Computed values

Compound  Space group  Case  Method  Result
SnBr2  Pnma  -1.5% uniaxial strain along [001]  r2SCAN+rVV10  d_max from Sn to its first coordination shell 3.788 Å; mean transverse strain ε_trans 0.541 %
Cd2SnHg3Te6  #8  at 4 gigapascals  DFT-r2SCAN  d_max from Sn to its first coordination shell 3.031 Å; (V − V_0)/V_0 -6.485 %
Cd4SnSiO8  #10  at 6 gigapascals  DFT-r2SCAN  d_max from Sn to its first coordination shell 2.062 Å; (V − V_0)/V_0 -3.350 %
Pb4Ge3Sn  #35  (100)-plane biaxial strain: +2%  DFT-r2SCAN  d_max from Sn to its first coordination shell 2.933 Å; (100) out-of-plane strain -2.244 %
TaSn2PtS8  #10  (001)-plane biaxial strain: -1%  r2SCAN+rVV10  d_max from Sn to its first coordination shell 2.546 Å; (001) out-of-plane strain 0.907 %
Sn3Pb3STe5  Cm  -2.4% biaxial strain in the (001) plane  DFT-HSE06  d_max from Sn to its first coordination shell 3.733 Å; (001) out-of-plane strain 2.150 %
Cu2HgSnSSe3  #8  ε_[001] = -1%, uniaxial  DFT-r2SCAN  d_max from Sn to its first coordination shell 2.581 Å; mean transverse strain ε_trans 0.341 %
Pb3SnSe3Te  #38  (001)-plane biaxial strain: -1%  DFT-r2SCAN  d_max from Sn to its first coordination shell 3.144 Å; (001) out-of-plane strain 0.719 %
Si5Ge3Sn2  #8  ε_[001] = +0.75%, uniaxial  DFT-r2SCAN  d_max from Sn to its first coordination shell 2.638 Å; mean transverse strain ε_trans -0.121 %
Sn3Ge2Si7  Cm  +2.4% uniaxial strain along [001]  DFT-r2SCAN  d_max from Sn to its first coordination shell 2.765 Å; mean transverse strain ε_trans -0.700 %
SnS (tin(II) sulfide)  #44  ε_[001] = +1%, uniaxial  rev-vdW-DF2  d_max from Sn to its first coordination shell 2.941 Å; mean transverse strain ε_trans -0.300 %
SnGeSe2  C2/m  -2% uniaxial strain along [0001]  DFT-r2SCAN  d_max from Sn to its first coordination shell 2.969 Å; mean transverse strain ε_trans 0.656 %
Sc4Sn3Ge  #25  ε_[001] = -2%, uniaxial  DFT-r2SCAN  d_max from Sn to its first coordination shell 3.204 Å; mean transverse strain ε_trans 0.338 %
AgSn2Se3  Immm  -1% biaxial strain in the (001) plane  DFT-r2SCAN  d_max from Sn to its first coordination shell 2.918 Å; (001) out-of-plane strain 1.094 %
Ti3Sn2N5  #12  (010)-plane biaxial strain: -2%  DFT-r2SCAN  d_max from Sn to its first coordination shell 2.310 Å; (010) out-of-plane strain 0.677 %
La3Li2Sn2  #71  (001)-plane biaxial strain: -1.2%  DFT-r2SCAN  d_max from Sn to its first coordination shell 2.717 Å; (001) out-of-plane strain 1.130 %